Q: What does DFT-r2SCAN give for LaMgRu2Ge2 in P4mm?
A: The closest Ru–Ge contact distance is 2.45 Å, the closest Mg–Ru contact distance is 2.83 Å and the closest La–Ru contact distance is 3.08 Å.